Computed values

1. cubic Mo2Nb (Fd-3m, cubic): DFT-LDA density of electronic states g(E) within roughly 0.4 eV on either side of the Fermi level 1.073 states/eV per atom
2. trigonal Se3TeTiW (P3m1, trigonal), (0001) plane strained biaxially by -3%: rVV10 density of electronic states g(E) within roughly 0.4 eV on either side of the Fermi level 0.454 states/eV per atom, strain energy E_s 18.65 meV per atom, average in-plane stress (tensile positive) -4.186 GPa
3. tetragonal CoNi3Sc6Zn2 (I4mm, tetragonal): optB86b-vdW density of electronic states g(E) within roughly 0.4 eV on either side of the Fermi level 0.721 states/eV per atom
4. triclinic PbS4W (P1, triclinic): HSE density of electronic states g(E) within roughly 0.4 eV on either side of the Fermi level 0.334 states/eV per atom